At the r2SCAN+rVV10 level, AsTe5 (space group Cmmm) shows a net magnetization of 0.00 μB/atom.
At the DFT (r2SCAN) level, zinc-blende GaAs (space group F-43m) shows a net magnetization of 0.00 μB/atom.
According to revTPSS, tetragonal Ni<sub>4</sub>Cr (space group #87) has a net magnetization of 0.00 μB/atom.
At the hybrid DFT (HSE06) level, SrTi3O7 (space group P21/m) shows a net magnetization of 0.00 μB/atom.
At the hybrid DFT (HSE06) level, BaSiP2 (space group C2/c) shows a net magnetization of 0.00 μB/atom.
According to DFT (r2SCAN), orthorhombic Ga<sub>8</sub>Ni<sub>3</sub>Y<sub>3</sub> (space group #71) has a net magnetization of 0.00 μB/atom.
At the DFT (r2SCAN) level, La3RhPd (space group P21/c) shows a net magnetization of 0.00 μB/atom.
At the DFT (r2SCAN) level, tetragonal Mn<sub>4</sub>ZrP<sub>2</sub> (space group #136) shows a net magnetization of 0.00 μB/atom.
According to DFT (r2SCAN), monoclinic Ba<sub>2</sub>ZnP<sub>2</sub>O<sub>8</sub> (space group #12) has a net magnetization of 0.00 μB/atom.
According to rev-vdW-DF2, tetragonal PdLaSb<sub>2</sub> (space group #129) has a net magnetization of 0.00 μB/atom.
At the DFT (r2SCAN) level, orthorhombic RuRhO<sub>4</sub> (space group #65) shows a net magnetization of 0.00 μB/atom.
According to hybrid DFT (HSE06), In3AlP4 (space group I-42m) has a net magnetization of 0.00 μB/atom.
At the DFT (r2SCAN) level, Zr2V2C3 (space group R-3m) shows a net magnetization of 0.00 μB/atom.
According to r2SCAN+U, trigonal NiAsO<sub>3</sub> (space group #162) has a net magnetization of 0.00 μB/atom.
According to DFT (r2SCAN), monoclinic CoZr<sub>2</sub>Ge<sub>2</sub> (space group #12) has a net magnetization of 0.00 μB/atom.
According to DFT (r2SCAN), tetragonal Hf<sub>2</sub>Ba<sub>3</sub>O<sub>7</sub> (space group #139) has a net magnetization of 0.00 μB/atom.
According to hybrid DFT (HSE06), Sr2LuRuO6 (space group P21/c) has a net magnetization of 0.00 μB/atom.
At the DFT (r2SCAN) level, monoclinic TiCaGeO<sub>5</sub> (space group #15) shows a net magnetization of 0.00 μB/atom.
According to DFT (r2SCAN), tetragonal Fe<sub>3</sub>TcSi<sub>8</sub> (space group #123) (remark: the magnetic order is undecided) has a net magnetization of 0.00 μB/atom.
According to DFT (r2SCAN), tetragonal SnIn<sub>2</sub>CaN<sub>4</sub> (space group #121) has a net magnetization of 0.00 μB/atom.
According to DFT (r2SCAN), Cs2AgF6 (space group I4/mmm) (remark: the magnetic order is undecided) has a net magnetization of 0.11 μB/atom.
At the r2SCAN+rVV10 level, cubic actinium oxyfluoride (AcOF) (space group #216) shows a net magnetization of 0.00 μB/atom.
At the DFT (r2SCAN) level, cubic sodium hexafluoroarsenate (NaAsF<sub>6</sub>) (space group #225) shows a net magnetization of 0.00 μB/atom.
At the DFT (r2SCAN) level, rock-salt calcium sulphide (space group #225) shows a net magnetization of 0.00 μB/atom.